Simulation summary

crystal	space group	case	observed	theory	remark	result
Y2Zn2Te	P-6m2, hexagonal	-	-	LDA (VWN)	-	calculated band gap 0.00 eV
cubic ZnO2	-	ε_biax = -0.5% in the (110) plane	-	r²SCAN+D4	-	lowest q = 0 optical phonon frequency ν_opt (minus sign if imaginary) 131.5 cm-1; average high-frequency dielectric constant 3.790; directionally averaged long-wavelength refractive index 1.947
HfTaWMo	Cmm2, orthorhombic	-	-	DFT-r2SCAN	-	ρ 15.22 g/cm3; average distance from each atom to its closest neighbor 2.747 angstrom; length of lattice vector a 3.270 angstrom; cell parameter along the b axis 4.730 angstrom; cell parameter along the c axis 9.021 angstrom; average nearest-neighbor distance at the 14-coordinate Hf site 3.051 angstrom
Al6TeSe5	C2/m, monoclinic	-	-	HISS	-	electronic density of states near the Fermi level (within about 0.4 eV) 0.304 states/eV per atom; mixing energy relative to AlTe and AlSe in the Fm-3m structure 4.759 meV atom⁻¹
LaGeN2F	Cmcm, orthorhombic	-0.8% uniaxial strain parallel to [100]	-	DFT-HSE06	-	maximum distance from F to its first-shell neighbors 3.175 angstrom; mean transverse strain ε_trans 0.143 %
Mo2C	P-31m, trigonal	-	Mo2C (hexagonal, P63/mmc): formation enthalpy -11 kcal/mol	DFT-HSE06	-	heat of formation -0.13 eV/atom
In2GaAl2N5	R3m, rhombohedral	-	-	DD-r²SCANH	-	calculated minimum vertical band gap 2.356 eV
GeSnS3Te	P3m1	-1.5% biaxial strain in the (0001) plane, other dimensions held	-	r²SCAN+rVV10	-	electronic density of states near the Fermi level (within about 0.2 eV) 0.303 states/eV per atom
B6C	R-3m, rhombohedral	-	-	DFT-HSE06	-	lowest q = 0 optical phonon frequency ν_opt (minus sign if imaginary) 434.5 cm-1
Sr2PtO4	Imma, orthorhombic	-	-	MVS	-	average electron effective mass 1.37 m_0
B2NP	Pmn21, orthorhombic	-	-	MACE-MPA-0 (machine-learned potential)	-	heat of formation -0.30 eV/atom
Cu2AlBSe4	I-4, tetragonal	-	-	DFT-PBEsol	-	bulk modulus K 86 GPa
CsRbLiInH6	P3m1, trigonal	-	-	DFT-PBEsol	-	V/N 16.3 Å3/atom
Nb3W3Mo3Mn2Fe	Imm2	-	-	DFT-HSE06	doubtful	V/N 15.7 Å3/atom
AlGa3P3As	Pm	-	-	DFT-r2SCAN	-	bulk modulus K 84 GPa
W3RuN4	P-3m1	-	-	DFT-HSE06	-	electronic density of states near the Fermi level (within about 0.2 eV) 0.367 states/eV per atom
AuCu I	-	+2% uniaxial strain parallel to [100]	-	DFT-r2SCAN	without LO-TO splitting	ω_max(Γ) 192 cm-1
TaGa2Co	F222, orthorhombic	-	-	DFT-HSE06	-	calculated band gap 0.00 eV
Cd3MgSe4	R3m, rhombohedral	-	-	DFT-HSE06	-	calculated band gap 1.81 eV
ZnInGaHfN4	Pm, monoclinic	-	-	optB88-vdW	-	V/N 13.9 Å3/atom
TiNbVW	F-43m	-1.5% biaxial strain in the (001) plane	-	PBEsol+SOC	-	electronic density of states near the Fermi level (within about 0.2 eV) 1.643 states/eV per atom; Fermi-surface average of vF 3.782 10⁵ m/s
CdAg	I41/amd, tetragonal	using the AuAg cell parameters	-	DFT-PBEsol	-	electronic density of states near the Fermi level (within about 0.2 eV) 0.273 states/eV per atom; Fermi-surface average of vF 13.60 10⁵ m/s; polarization-averaged intraband plasma energy 9.496 eV; ħω_p,ab 9.493 eV; ħω_p,c 9.502 eV; bulk resistivity × MFP, directional mean 8.164 10⁻¹⁶ Ω m²
Ba2ZnAu	P3m1, trigonal	-	-	DFT-r2SCAN	-	electron-phonon resistivity at 300 K 114.4 uOhm cm
HfSiC2	P63mc	at 10 GPa	-	DFT-r2SCAN	-	length of lattice vector a 3.302 angstrom; cell parameter along the c axis 10.55 angstrom; ρ 7.690 g/cm3; average distance from each atom to its closest neighbor 1.916 angstrom; d_min(Hf–first shell) 2.048 angstrom; maximum distance from Hf to its first-shell neighbors 2.197 angstrom